Within BLYP, Ba2Au3Ga (Pmm2, no. 25) is found to have a mean density of states in a window of roughly ±0.2 eV centred on EF of 0.560 states/eV per atom.
Sr2Li2CoO2S2 (I4/mmm, no. 139) was studied in DFT-LDA, where its mean density of states in a window of roughly ±0.2 eV centred on EF equals 0.376 states/eV per atom, its spin polarisation near the Fermi level equals -70.40 % and its largest atomic spin magnetic moment equals 1.584 μB.
Pd2AgAl (P4/mmm, no. 123) was studied in HSE06 hybrid DFT, where its mean density of states in a window of roughly ±0.2 eV centred on EF equals 0.239 states/eV per atom, its Fermi velocity averaged over the Fermi surface equals 10.29 10⁵ m/s, its Voigt–Reuss–Hill shear modulus equals 49.10 GPa, its aggregate Young's modulus Y (VRH) equals 131.3 GPa, its C11 equals 193.9 GPa and its C12 equals 98.08 GPa.
Ag3Pt4Zn (I4/mmm, no. 139) was studied in HSE12s, where its mean density of states in a window of roughly ±0.2 eV centred on EF equals 0.283 states/eV per atom.